Simulation summary

pristine Ru(0001), reaction [C2H5O]* + Ru(chd)(CO)3 → [C2H5O]Ru(chd)(CO)2* + CO (Ru(chd)(CO)3 = tricarbonyl(1,3-cyclohexadiene)ruthenium) at a full inhibitor layer of ethanol (bound by EtOH → C2H5O* + ½ H2; 5.7 per nm²), supercell area of 1.57 nm² | rev-vdW-DF2//r2SCAN+rVV10 (remark: not checked against measurements; a spectator ligand has slipped on or left its metal) | reaction energy from the separated reactants to the adsorbed products: -0.22 eV | reaction energy including product desorption, relative to the separated reactants: 1.29 eV